Simulation summary

cubic FeNbSb (F-43m); vdW-DF2; compression modulus: 133 GPa
monoclinic NbInO4 (P2/c); r²SCAN+rVV10; single-crystal elastic constant C33: 297 GPa; single-crystal elastic constant C44: 69.6 GPa; single-crystal elastic constant C66: 64.1 GPa